First-principles data

When KFrF4 (C2/c) is calculated with r²SCAN, the formation energy from the elements is -1.99 eV/atom.

When PdCuAuIn (F-43m) is calculated with r²SCAN, the Im ε_inter at ħω = 0.5 eV is 19, the Im ε_inter at ħω = 0.75 eV is 4.7, the Im ε_inter at ħω = 1 eV is 2.0, the Im ε_inter at ħω = 1.25 eV is 1.1, the Im ε_inter at ħω = 1.5 eV is 0.77 and the Im ε_inter at ħω = 2 eV is 4.1.

We ran r²SCAN on PuMn2Se4 (Cmcm) and found that its N(EF) with SOC is 0.50 per eV per atom.

When LaSbOTe2 (P4/nmm) is calculated with r2SCAN+rVV10, the 5p-projected electron count per Sb site in the occupied bands is 2.7, the normalized first moment of the occupied Sb 5p projected density of states about EF is -3.81 eV, the 2p-projected electron count per O site in the occupied bands is 4.7, the normalized first moment of the occupied O 2p projected density of states about EF is -3.54 eV, the 5s-projected electron count per Te site in the occupied bands is 1.8 and the normalized first moment of the occupied Te 5s projected density of states about EF is -10.97 eV.

We ran r²SCAN on PdGaO2 (R-3m) and found that its unscreened Drude plasma frequency ħω_p is 3.89 eV, its minimum principal-axis bare plasma energy ħω_p,min is 1.06 eV, its lowest plasmon energy ħω_pl is 3.03 eV, its interband absorption edge is 0.61 eV, its optical transparency window width ΔE above the plasmon is 0.27 eV and its percentage of solar radiation absorbed by an opaque slab is 59 %.

When Cu2CaGeSe4 (I-42m) is calculated with r²SCAN, the atomic volume is 24.0 Å³/atom.

When Al8Y (I4/mmm) is calculated with r²SCAN, the real part of the dielectric constant at a wavelength of 633 nm is -29 and the imaginary dielectric function ε2(633 nm) is 38.

When C28H22N4 (P-1) is calculated with r2SCAN+rVV10, the hole mass mh at 12 degrees from [1−11] is 2.2 m0, the hole mass mh at 16 degrees from [11−1] is 6.7 m0 and the hole mass mh at 22 degrees from [011] is 47 m0.

When SrLaCuSe3 (Pnma) is calculated with r2SCAN+rVV10, the nearest-neighbour Cu–Se distance is 2.44 Å, the nearest-neighbour La–Se distance is 2.95 Å and the nearest-neighbour Sr–Se distance is 3.15 Å.

When In4CdSb4S (R3m) is calculated with r2SCAN+rVV10, the rigidity modulus is 21.0 GPa, the Young's modulus E is 54.7 GPa, the Poisson's ratio is 0.31, the ρ is 5.51 g/cm³, the bulk modulus B is 47.0 GPa and the universal anisotropic index is 0.73.

When MoAlAcO6 (P312) is calculated with r²SCAN, the 3p-projected electron count per Al site in the occupied bands is 0.6, the Al 3p-band center vs. VBM (occupied states) is -3.63 eV, the 6d-projected electron count per Ac site in the occupied bands is 0.9, the Ac 6d-band center vs. VBM (occupied states) is -2.72 eV, the 5f-projected electron count per Ac site in the occupied bands is 0.4 and the Ac 5f-band center vs. VBM (occupied states) is -2.04 eV.

We ran r²SCAN on GaGd3O (Pm-3m) and found that its 5d-projected electron count per Gd site in the occupied bands is 2.0, its normalized first moment of the occupied Gd 5d projected density of states about EF is -2.27 eV, its 4f-projected electron count per Gd site in the occupied bands is 7.0, its normalized first moment of the occupied Gd 4f projected density of states about EF is -5.67 eV, its 4s-projected electron count per Ga site in the occupied bands is 1.2 and its normalized first moment of the occupied Ga 4s projected density of states about EF is -6.33 eV.